First-principles data

crystal	symmetry	theory	result
rhombohedral Ba$_3$CaPt$_8$	R3m, #160	r²SCAN	density of states at the Fermi energy including spin-orbit interaction 0.56 per eV per atom
Ca2TaIr4Ga3	P-4m2	r²SCAN	ε″ (interband, 0.5 eV) 35; ε″ (interband, 0.75 eV) 31; ε″ (interband, 1 eV) 27; ε″ (interband, 1.25 eV) 30; ε″ (interband, 1.5 eV) 27; ε″ (interband, 2 eV) 20
orthorhombic K$_3$Ir(CN)$_6$	Pbcn, #60	r²SCAN	VB1–VB2 splitting 0.00 eV
LaPd2Al9	I41/amd	r²SCAN	formation enthalpy -0.50 eV/atom
hexagonal Ni$_6$SnGe	P$\bar{6}$m2, #187	r²SCAN	per-atom electron population of the occupied Ni(3d) states 8.9; centroid of the occupied Ni 3d PDOS (E$_F$ = 0) -1.89 eV; per-atom electron population of the occupied Sn(5s) states 1.4; centroid of the occupied Sn 5s PDOS (E$_F$ = 0) -8.90 eV; per-atom electron population of the occupied Sn(5p) states 3.0; centroid of the occupied Sn 5p PDOS (E$_F$ = 0) -4.65 eV
orthorhombic CsTl$_2$AgCl$_4$	Cmcm, #63	r2SCAN+rVV10	zz component of the Ag electric-field-gradient tensor in its principal axis system 1.24 ×10²¹ V/m²; silver electric field gradient (EFG) asymmetry parameter 0.68
orthorhombic La$_2$Ru$_2$Al	Immm, #71	r²SCAN	reflectance at 450 nm 58 %; reflectance at 550 nm 52 %; reflectance at 633 nm 52 %; reflectance at 650 nm 52 %
monoclinic Ni$_3$Pt$_4$Ga$_2$	C2/m, #12	r²SCAN	d ln M/d ln V 3.48; bulk modulus (K) 213 GPa